Within PBEsol, Fe2 Ge2 Yb1 (I4/mmm, no. 139) is found to have a density of states within about 0.4 eV of the Fermi level of 2.758 states/eV per atom, a spin polarisation near the Fermi level of -19.54 % and a largest spin moment on one atom of 1.134 μB.

A cadmium-for-silver substitution (CdAg) in Ag1 Co3 Ti8 (P4/mmm, no. 123) (1 in 4) was studied in r²SCAN, where its density of states within about 0.4 eV of the Fermi level equals 0.740 states/eV per atom, its spin polarisation near the Fermi level equals 4.58 % and its largest spin moment on one atom equals 1.223 μB.

A boron-for-nitrogen substitution (BN) (next to 3 Hf and 3 Zr) in Hf1 N2 Nb1 Zr1 (R3m, no. 160) (7.14% B) was studied in AM05, where its density of states within about 0.4 eV of the Fermi level equals 0.372 states/eV per atom.

Within rev-vdW-DF2, a sulfur-for-selenium substitution (SSe) (site 3 of 4) in Mo3 Se8 Ta1 (Pmm2, no. 25) (1 in 16) (remark: doubtful: the cells may differ in a second way, such as a distortion that only some of them made, so their differences needn't come from the stated change) is found to have a density of states within about 0.4 eV of the Fermi level of 0.287 states/eV per atom.